Simulation summary

formula & symmetry & theory & net moment [μB/atom] \\
\hline
Y$_{4}$AgAl & P4/mmm, No. 123 & DFT (r2SCAN) & 0.0 \\
KAgPuTe$_{3}$ & Cmcm, No. 63 & r2SCAN+rVV10 & 0.0 \\